RbNpSbO6 [Imma] by r2SCAN → calculated energy gap 1.7 eV
PdCu2Au3In3 [P-62m] by r2SCAN → Pd-4d N(EF) per eV per Pd atom 0.20, Cu-3d N(EF) per eV per Cu atom 0.074, Au-5d N(EF) per eV per Au atom 0.11, In-5s N(EF) per eV per In atom 0.16, In-5p N(EF) per eV per In atom 0.34
KLuFeS3 [Cm] by r2SCAN → hole effective mass at 22° from the c* axis 6.9 m₀, m*h,b 14 m₀, effective mass of holes in the [10−1] direction 42 m₀
HfIrAl [Pnma] by r2SCAN → DOS at the Fermi level (SOC included) 0.44 per eV per atom, cohesive energy Ec including the spin-orbit interaction 6.35 eV atom⁻¹
Ti4N3 [Cmmm] by r2SCAN → ρλ along the worst axis 14.0 ×10⁻¹⁶ Ω m²
Zr4FeCo3 [I4/mmm] by r2SCAN → nearest-neighbour bond length d(Zr–Co) 2.77 angstrom, nearest-neighbour bond length d(Zr–Fe) 2.77 angstrom
Na2LiAs2 [C2/m] by r2SCAN → average QTAIM charge of Na 0.82 e, average QTAIM charge of Li 0.86 e, average QTAIM charge of As -1.25 e
O3-type sodium chromium disulfide by r2SCAN → Vzz(Na) -0.43 ×10²¹ V/m², sodium electric field gradient (EFG) asymmetry parameter 0.00, absolute value of the nuclear quadrupole coupling constant of sodium 1.08 MHz, highest nuclear quadrupole resonance frequency of sodium 0.540 MHz, Vzz(Cr) 0.95 ×10²¹ V/m², chromium electric field gradient (EFG) asymmetry parameter 0.00
Sr2CaMg3Sn4 [P-4m2] by r2SCAN → nearest-neighbour bond length d(Mg–Sn) 2.74 angstrom, nearest-neighbour bond length d(Ca–Sn) 3.05 angstrom, nearest-neighbour bond length d(Sr–Mg) 3.69 angstrom
C30H38N6O2 [P-1] by r2SCAN+rVV10 → average QTAIM charge of C 0.29 e, average QTAIM charge of H 0.03 e, average QTAIM charge of O -1.17 e, average QTAIM charge of N -1.28 e
sodium tetrafluoroaurate [I4/mcm] by HSE06 → calculated minimum vertical gap between the valence and conduction bands 4.24 eV, calculated band gap with SOC 4.22 eV, calculated spin-orbit-corrected direct band-gap energy 4.22 eV
PbBAsO5 [P31] by r2SCAN → DOS effective mass md* of the conduction band 1.8 m₀, effective conduction band density of states (300 K) 6.1e+19 cm^-3, spacing of the two lowest CBs 0.41 eV, effective hole mass 2.9 m₀, mh* (DOS) 5.8 m₀, effective density of states in the valence band at 300 K 3.5e+20 cm^-3